Calculated properties

At the r2SCAN+rVV10 level, monoclinic Cu(C$_4$H$_4$N$_2$)(SCN) in P2$_1$, monoclinic shows a 3d-projected electron count per Cu site in the occupied bands of 9.7, a centroid of the occupied Cu 3d PDOS (E$_{VBM}$ = 0) of -1.51 eV, a 2p-projected electron count per C site in the occupied bands of 2.5, a centroid of the occupied C 2p PDOS (E$_{VBM}$ = 0) of -6.19 eV, a 2p-projected electron count per N site in the occupied bands of 3.2 and a centroid of the occupied N 2p PDOS (E$_{VBM}$ = 0) of -5.40 eV.
At the r2SCAN level, orthorhombic Ti$_6$Fe$_5$Ru in Immm, orthorhombic shows a 3d-projected electron count per Ti site in the occupied bands of 2.9, an occupied Ti 3d band centre relative to E$_F$ of -2.53 eV, a 3d-projected electron count per Fe site in the occupied bands of 7.0, an occupied Fe 3d band centre relative to E$_F$ of -2.07 eV, a 4d-projected electron count per Ru site in the occupied bands of 7.4 and an occupied Ru 4d band centre relative to E$_F$ of -3.28 eV.
At the r2SCAN+rVV10 level, triclinic Np$_2$Cl$_8$F in P$\bar{1}$, triclinic shows a 2p-projected electron count per F site in the occupied bands of 5.4 and a centroid of the occupied F 2p PDOS (E$_{VBM}$ = 0) of -5.10 eV.
According to r2SCAN, Sr2CuRhO6 in I4/m has a 3d-projected electron count per Cu site in the occupied bands of 9.1, an occupied Cu 3d band centre relative to E$_F$ of -3.03 eV, a 4d-projected electron count per Rh site in the occupied bands of 6.6, an occupied Rh 4d band centre relative to E$_F$ of -4.87 eV, a 2p-projected electron count per O site in the occupied bands of 5.0 and an occupied O 2p band centre relative to E$_F$ of -2.85 eV.
At the r2SCAN level, monoclinic La$_8$MgAg$_2$ in C2/m, monoclinic shows a 5d-projected electron count per La site in the occupied bands of 2.4, an occupied La 5d band centre relative to E$_F$ of -1.01 eV, a 4f-projected electron count per La site in the occupied bands of 0.1, an occupied La 4f band centre relative to E$_F$ of -0.70 eV, a 4d-projected electron count per Ag site in the occupied bands of 9.7 and an occupied Ag 4d band centre relative to E$_F$ of -4.97 eV.
According to r2SCAN, FeSi4As4 in P1 has a 3d-projected electron count per Fe site in the occupied bands of 7.1, a centroid of the occupied Fe 3d PDOS (E$_{VBM}$ = 0) of -1.13 eV, a 3p-projected electron count per Si site in the occupied bands of 2.5, a 4s-projected electron count per As site in the occupied bands of 1.6, a centroid of the occupied As 4s PDOS (E$_{VBM}$ = 0) of -11.07 eV and a 4p-projected electron count per As site in the occupied bands of 3.5.
At the r2SCAN level, monoclinic Ho$_4$B$_6$O$_{15}$ in C2/c, monoclinic shows a 5d-projected electron count per Ho site in the occupied bands of 1.1, a centroid of the occupied Ho 5d PDOS (E$_{VBM}$ = 0) of -2.75 eV, a 2p-projected electron count per B site in the occupied bands of 1.0, a centroid of the occupied B 2p PDOS (E$_{VBM}$ = 0) of -5.21 eV, a 2p-projected electron count per O site in the occupied bands of 4.9 and a centroid of the occupied O 2p PDOS (E$_{VBM}$ = 0) of -2.73 eV.
According to r2SCAN, orthorhombic TiCuGaAl in Pmmm, orthorhombic has a 4p-projected electron count per Ga site in the occupied bands of 2.5, an occupied Ga 4p band centre relative to E$_F$ of -3.50 eV, a 3p-projected electron count per Al site in the occupied bands of 2.3 and an occupied Al 3p band centre relative to E$_F$ of -3.73 eV.